Computed values

Compound	Symmetry	Case	Functional	Remark	Result
(101) surface of α-cristobalite SiO₂ with a single-silanol density of 4.9 nm⁻²	-	Si atom (in C8H24GeO2SbSi2; bonded to 3 C and Sb; one of 2 alike) of the adsorbed product of the step O-Ge(OMe)3* + Sb(SiMe3)3 → O-Ge(OMe)2(Sb(SiMe3)2)* + SiMe3(OMe) (earlier: Ge(OMe)4 binds at O-H and loses OMe as MeOH), surface concentration Γ = 0.61 nm⁻²	r2SCAN ΔSCF on r2SCAN+rVV10 geometries	not checked against measurements; the product may have lower forms; less sure, as electrons probably drifted into a level that the hole pulls down	core-level Si 2p3/2 binding-energy shift (relative to Si bonded to 3 C and Sb in gaseous Sb(SiMe3)3) 0.51 eV; final-state (screening) part of the Si 2p3/2 shift (relative to Si bonded to 3 C and Sb in gaseous Sb(SiMe3)3) -0.51 eV
GaAs	-	complex formed by an arsenic-on-gallium antisite and carbon replacing arsenic (AsGa–CAs), lowest-energy configuration for each charge state	HSE06	-	relaxation volume in charge state +1 with the Fermi level at the valence band maximum -25.1 Å3; relaxation volume in charge state +1 with the Fermi level at the conduction band minimum -6.4 Å3; change in formation energy per unit tensile biaxial strain in the (001) plane for charge state +1 with the Fermi level at the valence band maximum 130 meV/%; strain derivative of the defect formation energy for uniaxial stress along [110] (tensile strain positive), charge state +1, EF at the VBM, minimum over defect orientations 61 meV/%; max. dE_f/dε over orientations (uniaxial stress ∥ [110], tensile ε > 0, q = +1, EF = E_VBM) 66 meV/%
reaction Ni(CH2CHCH2)(Cp)* → Ni(CH2CHCH2)* + (Cp)* on Ni/Si-terminated NiSi(111) precovered with 2.6 H per nm²	-	in-plane cell area 1.16 nm²	rev-vdW-DF2	this method missed its lab check on clean surfaces' barriers; the barrier may be too high, as the path starts above the reactants' lowest state; the layer rearranges into a higher form than its reference, and a lower one may exist; DFT didn't follow the whole path	transition-state energy referenced to the vapour-phase reactant -0.65 eV
ML ZrS₂ atop polar ML CuBiP₂S₆	-	(√3×√3)R30° on (1×1), polar layer strained to fit, with ZrS₂ on its Cu-free face and its dipole pointing away from that face	HSE06 on r2SCAN+rVV10 geometries	not checked against measurements	computed Eg 1.76 eV
alpha-Al2O3	R-3c	Ca on Al's site next to a vacancy of Al, in its lowest form at each charge	HSE06	the supercell may bias an open shell's anisotropy; not checked against measurements	lowest eigenvalue of the elastic dipole tensor in charge state -3, with the Fermi level at the VBM (positive for lattice expansion) 19.3 eV; middle principal elastic dipole moment at charge -3, Fermi level at VBM (sign convention: positive expands the crystal) 30.2 eV; elastic dipole tensor, max. principal value (q = -3, EF at VBM, > 0 for expansion) 41.1 eV
ferroelectric orthorhombic HfO₂	-	complex formed by silicon replacing hafnium and silicon replacing hafnium (SiHf–SiHf), charge +1, spin 1/2, about C1 symmetry, nucleus: O with 1 Si at 1.65 Å and 2 Hf at 2.17 to 2.31 Å, 2.53 Å from the atom with the most spin	r2SCAN on HSE06 geometries	a lower, rearranged state exists; the electron may be partly the host's own	nuclear quadrupole coupling constant of ¹⁷O -4.18 MHz; net spin within the atom's Voronoi cell 0.079 electrons
adsorbate-free Ge(100) with buckled Ge-Ge dimers in a p(2×2) arrangement	-	Si atom (in I2Si; bonded to 2 I, and to Ge of the surface) of reacted SiI4 (split into I2Si (on Ge) and 2 × I (on Ge)), surface concentration Γ = 0.78 nm⁻²	HSE06 ΔSCF on r2SCAN+rVV10 geometries	its lab check passed, but had no case like this; other products may be lower	Si 2p3/2 binding energy (referenced to the vacuum level of the adsorbate-free surface, calibrated to one measured line) 105.43 eV
solid Sc(thd)3	-	molecular crystal, space group C2/c, 4 formula units per primitive cell, an ordered model of a disordered crystal	r2SCAN+rVV10//rev-vdW-DF2	the same calculation in rev-vdW-DF2 missed its lab check on differences between like compounds	energy of sublimation in the static-lattice approximation 162.8 kJ mol⁻¹; heat of sublimation at 298 K 160.2 kJ mol⁻¹
beta-Ga2O3	C2/m	S on O's site next to a vacancy of Ga, on the Ga site with 4 O neighbours at a mean 1.84 Å and the O site with 3 Ga neighbours at a mean 1.91 Å, net spin 1 μB at charge -2 and 0 μB at charge -3	HISS	one charge is never the lowest (negative U); the host also self-traps holes; such values missed their lab check	Eem for hole capture at q = -3 (vertical, if radiative) 2.58 eV; vertical optical transition energy for hole ionization at q = -2 4.69 eV
amorphous Ga-Zn oxide (Ga:Zn = 5:1)	-	O atom (bonded to 3 Ga; 3.12 Å from the defect) at an O vacancy holding one H (charge -1; as H on metal; the missing O was bonded to 3 Ga; nearest metals Ga at 1.8 Å, Ga at 1.8 Å, Ga at 2.5 Å, Ga at 3.4 Å and Ga at 3.7 Å)	HSE06 on r2SCAN geometries	such values missed their lab check; a learned potential made the glass; metals trap two of the electrons	oxygen-17 quadrupolar coupling C_Q 6.61 MHz
an extra C atom in amorphous Al60Ti40	-	in one cell, at the most stable site, with nearby atoms Ti 2.03, Ti 2.04, Al 2.07, Ti 2.12, Ti 2.18, Ti 2.18 Å away, without zero-point energy	r2SCAN	not checked against measurements; a learned potential made the glass	dissolution energy at the most stable site, per atom, with diamond as reference -1.21 eV
reaction Hf(NH2)Cp2* → HfCp2(NH)* + H* on Hf/N-terminated HfN(100)	-	-	r2SCAN+rVV10//rev-vdW-DF2	this method puts whole depositions too far uphill; an adsorbate's ring lies on the surface, and has nearly left its metal	ΔE_rxn (species adsorbed separately) -0.64 eV